| Formula | System | Theory | Remark | Result |
|---|---|---|---|---|
| low-cristobalite SiO2(101) carrying 4.9 single silanol (≡Si–OH) sites per nm² | etch step (*O)3SiH + HF(g) + H2O(g) → (*O)3SiF + H2(g) + H2O(g) (HF replacing H, with H2O as the proton's relay), 1.63 nm² surface cell | rev-vdW-DF2//r2SCAN+rVV10 | not checked against measurements | co-adsorption energy of both molecules before reaction (negative if bound) -1.29 eV; reaction energy (from the separated reactants to the separated products) -1.36 eV; reaction energy (from the separated reactants to the adsorbed products, before desorption) -2.08 eV; desorption energy of both gaseous products 0.73 eV |
| gas-phase dissociation GaCl2(NEt2)⁺ → GaCl2 + NEt2⁺ (rearranged) | - | ωB97M-V//ωB97X-D3(BJ) | not checked against measurements | dissociation energy at 0 K 0.12 eV |